Sc₆CdIn [#187], substitutional Zr on the Sc site (Zr_Sc) (site 2 of 2), site fraction 1/18 / DFT-PBEsol / length of lattice vector a 6.326 Å / unit cell dimension c 5.117 Å / mean distance between the dopant and its 12 nearest neighbours 3.135 Å / relative change in mean atomic volume -0.260 %